First-principles data

Crystal	Space group	Functional	Incompressibility [GPa]	expt.
TiSnS4	Imma	PET-OMAD-S (machine-learned potential)	42	-
cubic perovskite CsSrF3	-	PET-MAD-S 1.6 (machine-learned potential)	44	-
Li2TaNbO6	No. 146	PBEsol	126	-
Cd2TeSe	No. 115	PBEsol	46	-
SrCa3	Pm-3m	SevenNet-l3i5 (machine-learned potential)	14	-
In4Se3S	No. 160	MACE-MPA-0+D3(BJ) (machine-learned potential)	30	-
Li3TlTe2Se	P4/mmm	r2SCAN	31	-
Cd8Se3STe4	P3m1	PET-MAD-S 1.6 (machine-learned potential)	43	-
CeCoSn	P4/nmm	PET-OMat-S (machine-learned potential)	71	-
PdNiGe2	No. 31	SevenNet-l3i5 (machine-learned potential)	131	-
Si7C3Ge4	No. 160	PET-OMat-S (machine-learned potential)	92	-
Ga4AlAs5	No. 44	MACE-MPA-0 (machine-learned potential)	68	-
In3PAsSb	Cm	LDA	58	-
SnGeSSe	No. 160	PET-OMat-S (machine-learned potential)	34	-
δ-HfN	-	LDA	309	bulk modulus = 306 GPa (rock salt)
ScInAl2O6	No. 8	MACE-MPA-0+D3(BJ) (machine-learned potential)	157	-
Li4Zn4As3P	No. 215	MACE-MPA-0 (machine-learned potential)	63	-
Sr2HfTiO6	No. 225	PBEsol	181	-
Bi2Sb2S3Te3	No. 8	PET-OMAD-S+D3(BJ) (machine-learned potential)	40	-
rock-salt YN	-	PET-MAD-S 1.6 (machine-learned potential)	149	-
Ti2NbCN2	No. 71	SevenNet-0 (machine-learned potential)	296	-
NiBi2	No. 12	SevenNet-0 (machine-learned potential)	50	-
Cd6Se2STe3	No. 157	Stillinger-Weber (force field)	48	-
Ge7Si5	No. 8	SevenNet-0 (machine-learned potential)	67	-